First-principles data

Q: What does a collision-limit estimate on PBE0-D3(BJ) give for the gas-phase reaction CoCl2(NCMe) → CoCl2 + MeCN (NCMe: acetonitrile) (remark: not checked against measurements)?
A: The log10 of an upper bound on the high-pressure rate constant in s⁻¹ (200 °C) is 6.3, the log10 of an upper bound on the high-pressure rate constant in s⁻¹ (300 °C) is 8.0 and the log10 of an upper bound on the high-pressure rate constant in s⁻¹ (400 °C) is 9.1.

Task: estimate the r²SCAN-D4//ωB97X-D3(BJ) result for the reactant complex of the gas-phase reaction HfCp2Cl2 + SiH(OSiH3)3 → Hf(Si(OSiH3)3)Cp2Cl + HCl (singlet; second reactant: a molecular model of a hydride; surface modeled: silica) (remark: not checked against measurements).
Answer: enthalpy at 298 K relative to the separated reactants -23.3 kJ/mol

Task: estimate the LAK ΔSCF on r²SCAN geometries result for an O atom (neighbours Ga at 1.82 Å (which has 4 O), Zn at 1.89 Å (4 O), In at 2.10 Å (5 O); 2.66 Å from the defect) at interstitial H (charge -1; as H on metal; nearest metals Zn at 1.8 Å, In at 1.9 Å, Ga at 2.7 Å, In at 3.2 Å and Ga at 3.2 Å) in amorphous InGaZnO_x (In/Ga/Zn molar ratio 1/3/2) (remark: not checked against measurements; a learned potential made the glass; usually not the lowest form at this charge; without the cell's charged background, about 0.2 eV higher per unit of positive charge).
Answer: core-level O 1s binding-energy shift (relative to its element's mean in the defect-free film) -0.79 eV

Q: What does optB88-vdW//rev-vdW-DF2 give for RhCl(CO)2 adsorbed on Rh(111) precovered with 7.9 CO per nm² (1.01 nm² cell) (remark: the same calculation in rev-vdW-DF2 missed its lab check on clean surfaces; an adsorbed state may be short-lived)?
A: The adsorption energy (negative if bound) is -2.35 eV and the change in adsorption energy from the clean surface (positive if weaker) is 1.19 eV.

Task: estimate the LAK on r²SCAN geometries result for the nearest metal to an H on metal at an O vacancy holding two H (charge 0) in amorphous In-Ga-Zn oxide (In:Ga:Zn = 1:4:1) (remark: such values missed their lab check; a learned potential made the glass).
Answer: size of the quadrupole coupling C_Q of ⁷¹Ga (mean over 4 sites where that is Ga) 22.7 MHz, size of the quadrupole coupling C_Q of ⁷¹Ga (lowest of 4 sites where that is Ga) 18.2 MHz, size of the quadrupole coupling C_Q of ⁷¹Ga (highest of 4 sites where that is Ga) 28.5 MHz and scatter (1σ) of the size of the quadrupole coupling C_Q of ⁷¹Ga (over 4 sites where that is Ga) 4.7 MHz

Q: What does DFT (r2SCAN) give for wurtzite GaN with Ca on 8.33% of the cation sites and Si on 8.33% of the cation sites ((0001) film at -2% biaxial strain, one quasi-random Ga40Ca4Si4N48 cell) (remark: not checked against measurements)?
A: The lattice constant a is 3.144 Å and the lattice constant c is 5.284 Å.

Task: estimate the optB88-vdW//rev-vdW-DF2 result for the reaction MoBr* → Mo* + Br* on Si-terminated tetragonal MoSi2(112) precovered with 7.3 Si per nm² (cell cross-section 1.24 nm^2) (remark: the same calculation in rev-vdW-DF2 missed its lab check on clean surfaces' barriers; the surface itself rearranges; the layer rearranges into a lower form than its reference; the search may have missed a lower arrangement of the layer; only an estimate, as no saddle converged).
Answer: reverse activation barrier from the separately adsorbed products 0.19 eV

Task: estimate the HSE06 ΔSCF on r²SCAN geometries result for substitutional rhenium on the tin site in tetragonal rutile tin dioxide (charge +3, atom: Sn with 6 O at 2.02 to 2.23 Å, 3.2 Å from the defect) (remark: such values missed their lab check, which had only other elements).
Answer: core-level Sn 3d binding-energy shift (relative to the perfect crystal) 1.44 eV